* Cu₂BaO₂ in I4₁/amd, scandium at the barium position, 1 in 6: r2SCAN+D3(BJ)+SOC theoretical widest DOS gap near the Fermi level EF 1.175 eV, theoretical highest occupied to lowest unoccupied eigenvalue gap 0.000 eV
* Sn₂Sb₂Se₅ in P-3m1: B3PW91 theoretical widest DOS gap near the Fermi level EF 0.850 eV, theoretical highest occupied to lowest unoccupied eigenvalue gap 0.850 eV
* In2AlAs3 in P21, neutral As interstitial, 48-atom cell: hybrid DFT (HSE06) theoretical widest DOS gap near the Fermi level EF 1.062 eV, theoretical highest occupied to lowest unoccupied eigenvalue gap 0.000 eV
* RuLi₂Na₂O₄ in C2/m, zinc at the lithium position, 1 in 6: hybrid DFT (HSE06) (remark: not the ground state; doubtful) theoretical widest DOS gap near the Fermi level EF 0.660 eV